First-principles data

compound  space group  system  measured  functional  remark  result
Li₃Ga  Fm3̄m  -3.6% (110) biaxial strain, out-of-plane dimension fixed  -  HSE06  -  calculated VBM–CBM gap 0.00 eV
KRb3Ag2Sb2  Pm  -  -  r2SCAN  -  average distance between Rb and its 15 nearest neighbours 4.015 Å; average distance between K and its 15 nearest neighbours 4.023 Å
AlGaO₂Cl₂  Pmm2  -  -  optB88-vdW  doubtful  mh* (harmonic average over directions) 2.009 m_e
YInO₃  Pnma  -  YInO3 (hexagonal, P63cm): static permittivity = 10 (298 K, impedance analysis)  r2SCAN  -  static εr 35.3
LuScSe₂  R3m  -  -  r2SCAN  -  volume per atom 21.4 A^3/atom
Cu₂GaAlS₄  I4̄  -  -  r2SCAN  -  lowest ω_opt(Γ) (< 0 if imaginary) 83.02 cm^-1; ε∞ (isotropic average) 6.651; lattice thermal conductivity in the c direction at 300 K 8.279 W/(m·K); directionally averaged long-wavelength refractive index 2.579
SrHSI  P63mc  on the lattice of SrHSBr  -  HSE06  without LO-TO splitting  highest Γ-point phonon frequency 2712 cm^-1
RbVI3  P63/mmc  on the lattice of CsVI3  -  HSE06  -  net spin moment 0.60 μB/atom